Simulation summary

| Compound | Symmetry | System | Theory | Remark | Result |
|---|---|---|---|---|---|
| Al3Rh2Mn(101) surface | P4/mmm | 11.2 Å film | DFT (PBEsol) | - | average distance from each atom to its closest neighbor 2.503 Å; height difference between the highest and lowest nuclei in the film 10.08 Å; minimum nearest-neighbour distance 2.447 Å |
| Cu2As2O7 | C2/c | Cl substituting for O (site 1 of 4), 1 in 28 | DFT (r2SCAN) | not the ground state | net μ_spin per cell 7 Bohr magnetons; largest local magnetic moment (spin contribution) 0.662 Bohr magnetons |
| GaFe4Hf5(101) surface | P4/mmm | 9.2 Å film | hybrid DFT (HSE06) | doubtful | work function Φ 3.90 eV |
| Sn5Ge7 | P2 | P_{Ge} (site 4 of 4), 1 in 14 | DFT (PBEsol) | - | density of states within about 0.4 eV of the Fermi energy 0.172 states/eV per atom |
| Ru2Ir2CuAl3 | R-3m | (10-10) surface, 4.9 Å film | DFT-LDA | doubtful: it includes the strain energy of another functional's geometry | surface energy σ 3.12 J/m² |
| TiSiO4 | - | (010)-oriented slab, about 9 Å thick (on the ordered crystal's own axes), with Se for the outermost O | HISS | doubtful: the run may have ended in a false, metastable or unconverged electronic or spin state | calculated band gap 0.00 eV |
| Sc2Hf2Zr | R-3m | (0001) surface, 13.0 Å film | DFT (PBEsol) | - | work function Φ 4.48 eV |
| Cd2RbCsSb2 | P-3m1 | Ge_{Sb}, 1 in 8 | DFT (PBEsol) | - | calculated HOMO-LUMO gap 0.000 eV |
| Ru2CaC2(100) surface | I4/mmm | 3.8 Å film | DFT (PBEsol) | - | surface energy σ 1.63 J/m² |
| Ga5Zn2Ag4(100) surface | C2/m | 9.5 Å film | hybrid DFT (HSE06) | doubtful: it includes the strain energy of another functional's geometry | surface energy σ 0.55 J/m² |
| NbMoSeTe3 | P3m1 | Sb substituting for Nb, 1 in 4 | r2SCAN+rVV10 | doubtful | density of states within about 0.4 eV of the Fermi energy 0.318 states/eV per atom; net μ_spin per cell 0.000 Bohr magnetons; largest local magnetic moment (spin contribution) 0.000 Bohr magnetons |
| ordered Hf0.8Ti0.2S2 | P-3m1 | - | r2SCAN+D3(BJ) | - | length of lattice vector a 3.594 Å; cell parameter along the c axis 29.16 Å |
| AlGeO3(10-10) surface | P-31m | 16.8 Å film | MS-PBEl | - | EA 2.97 eV |
| Nb8AsP7 | P1 | - | DFT (r2SCAN) | - | length of lattice vector a 4.744 Å; unit cell dimension b 6.221 Å; cell parameter along the c axis 9.486 Å |
| GaGeO3 | P-31m | - | MACE-MPA-0 (machine-learned potential) | - | C44 45.89 GPa; Poisson's ratio νH in the Hill approximation 0.299; aggregate compressional wave velocity VP 6.524 km/s; polycrystalline shear wave velocity 3.490 km/s; Debye temperature from elastic wave velocities 493.8 K |
| Hf4SSe6Te | P3m1 | I_{Se} (site 6 of 6), 1 in 24 | r2SCAN+D3(BJ) | - | ΔE_sub 0.70 eV |